According to r2SCAN with HSE06 band edges, a B vacancy in CaMgB<sub>14</sub> (calcium magnesium boride) [Imma, no. 74] (lattice site 8h, frac. coords 0 0.14 0.38, in the growth limit where the defect forms most readily) has a formation energy with Fermi level at valence band top (charge +3) of 1.89 eV, a formation energy with Fermi level at valence band top (charge +2) of 2.20 eV, a formation energy with Fermi level at valence band top (charge +1) of 2.87 eV, a formation energy with Fermi level at valence band top (charge 0) of 3.92 eV, a formation energy with Fermi level at valence band top (charge -1) of 5.37 eV and a formation energy with Fermi level at valence band top (charge -2) of 6.97 eV.

According to r2SCAN with HSE06 band edges, a Be vacancy in K<sub>2</sub>Na<sub>4</sub>Be<sub>2</sub>O<sub>5</sub> (potassium sodium beryllium oxide) [P4<sub>2</sub>/mnm, no. 136] (at the chemical potential limit most favorable to the defect) has a formation energy with Fermi level in mid gap of 1.39 eV.

At the r2SCAN with HSE06 band edges level, antisite Ag on the Bi sublattice in AgBiF<sub>4</sub> (silver bismuth fluoride) [P4/mmm, no. 123] (at the chemical potential limit most favorable to the defect) (remark: further charges may be stable) shows a formation energy with Fermi level at valence band top (charge -1) of 0.66 eV and a formation energy with Fermi level at valence band top (charge -2) of 2.63 eV.

According to r²SCAN, Al on Zr's site next to Y on Zr's site in HfZrO4 [Pc] (an ordered alloy) (remark: the host may rearrange around Al_Zr–Y_Zr(+1)) has a transition level above valence band (+1/0) of -0.06 eV.

At the r²SCAN level, a neutral Co vacancy in CoIr7 [Fm-3m] (Co-rich) shows a unrelaxed formation energy of 1.58 eV and a change of net moment of -2.4 μB.

According to r2SCAN with HSE06 band edges, O on N's site in Ca4GeN4 [P21/c] (site 4e at 0.09 0.75 0.51, in the growth that favours it most) has a formation energy with Fermi level at valence band top (charge +1) of -0.75 eV, a formation energy with Fermi level at valence band top (charge 0) of 1.68 eV and a formation energy with Fermi level at valence band top (charge -1) of 4.48 eV.

At the r2SCAN+rVV10 level, a random alloy of Cd0.75Ti0.25S [P63mc] shows a mean nearest neighbour distances (Cd–S) of 2.54 Å and a mean nearest neighbour distances (Ti–S) of 2.46 Å.

At the HSE level, C on As's site in CuPt-ordered Ga2AsP [R3m] shows a transition level above valence band (0/-1) of 0.04 eV and a transition level below conduction band (0/-1) of 1.81 eV.

At the HSE level, the (10-11) Ca<sub>10</sub>V<sub>3</sub>O<sub>12</sub>(PO<sub>4</sub>)<sub>3</sub>F<sub>2</sub> surface [P-6, no. 174] (top layer O, then half a plane of Ca, O, O and CaVO, from the bulk band edges) shows an ionization energy of 7.50 eV.

At the HSE level, Te on the P site complexed with S on the P site in zincblende gallium phosphide shows a binding energy (positive if they attract) (Fermi level at the valence band's top) of -0.33 eV and a binding energy (positive if they attract) (Fermi level at mid-gap) of -0.33 eV.

According to r²SCAN, the (11-20) facet of Sr<sub>2</sub>BiIrO<sub>6</sub> (strontium bismuth iridium oxide) [R-3, no. 148] (top layer O, then O and O) has a surface energy of 0.70 J/m2.

According to HSE, Ti on the Si site complexed with Mg on the Si site in β-silicon nitride [P6<sub>3</sub>/m, no. 176] (remark: the host may rearrange around Mg_Si–Ti_Si(+1); shallow levels aren't counted) has a highest stable charge of 1 e.

At the r2SCAN+rVV10 with HSE06 band edges level, an Ag vacancy in Ag<sub>2</sub>BeSnSe<sub>4</sub> (silver beryllium tin selenide) [I-4, no. 82] (under growth conditions most conducive to the defect, on the 2a site at (0, 0, 0)) shows a formation energy with Fermi level in mid gap of 0.26 eV.

At the r²SCAN level, the (001) facet of Tb-Ni-Ga compound TbNiGa [Pnma, no. 62] (top layer Tb, then Ni) shows a tensile surface stress averaged over directions of 2.0 N/m.

According to r2SCAN with HSE06 band edges, Fe on the Ge site in orthorhombic Ag<sub>8</sub>GeS<sub>6</sub> (remark: further charges may be stable) has a unpaired electrons (charge 0) of 4 and a unpaired electrons (charge -1) of 5.

At the r2SCAN with HSE06 band edges level, the point defect V_Ni in orthorhombic BaNiO2 [Cmcm, no. 63] (remark: further charges may be stable) shows an emission width at 300 K (electron capture at charge -1) of 0.39 eV.

At the r2SCAN with HSE06 band edges level, Mg on Sc's site in Sc6MoO12 [R-3] shows a transition level above valence band (+2/+1) of 0.82 eV, a transition level below conduction band (+2/+1) of 2.98 eV, a transition level above valence band (+1/-1) of 0.98 eV and a transition level below conduction band (+1/-1) of 2.82 eV.

According to HSE, Li on Sr's site in Sr3Ga2P4 [C2/c] (site 4e at 0 0.1 0.25) has a transition level above valence band (+1/-1) of 0.35 eV and a transition level below conduction band (+1/-1) of 1.43 eV.

At the r2SCAN with HSE06 band edges level, an O vacancy in α-AgI<sub>3</sub>O<sub>8</sub> (Wyckoff position 4c at (0.08, 0.25, 0.41)) (remark: further charges may be stable) shows a zero phonon line (electron capture at charge +2) of 2.38 eV, a relaxation energy (electron capture at charge +2) of 1.28 eV, a mean phonon energy (electron capture at charge +2) of 29 meV, a lower bound on the Huang Rhys factor (electron capture at charge +2) of 44.1, a classical barrier to nonradiative capture (electron capture at charge +2) of 0.24 eV and an emission peak if radiative (electron capture at charge +2) of 1.11 eV.

At the HSE level, the (001) surface of Sr(OH)2 [Pnma] (ending in OH over H, O and Sr, from the bulk band edges) shows an electron affinity of 1.15 eV.

According to r2SCAN with HSE06 band edges, C on the N site in ScGa<sub>3</sub>N<sub>4</sub> (scandium gallium nitride) [Cm, no. 8] (under growth conditions most conducive to the defect, on the 2a site at (0.31, 0, 0.3)) has a formation energy with Fermi level in mid gap of 1.75 eV.

At the r2SCAN+U+rVV10 level, titanium trichloride (TiCl<sub>3</sub>) [P3<sub>1</sub>, no. 144] shows an exfoliation energy of 11.6 meV/Å², an exfoliation energy of 48 meV/atom, a layer ionisation energy of 6.71 eV and a layer electron affinity of 4.78 eV.

According to r²SCAN, the (001) facet of CaPtCuSi<sub>2</sub> (calcium platinum copper silicide) [I-4m2, no. 119] (top layer Si, then PtCu) has a work function of 4.62 eV.

According to r2SCAN with HSE06 band edges, a H interstitial in sodalite-type Mg<sub>4</sub>P<sub>6</sub>N<sub>12</sub>S has a zero phonon line (hole capture at charge -1) of 3.64 eV, a relaxation energy (hole capture at charge -1) of 2.03 eV, a mean phonon energy (hole capture at charge -1) of 60 meV, a lower bound on the Huang Rhys factor (hole capture at charge -1) of 34.0, a classical barrier to nonradiative capture (hole capture at charge -1) of 0.32 eV and an emission peak if radiative (hole capture at charge -1) of 1.61 eV.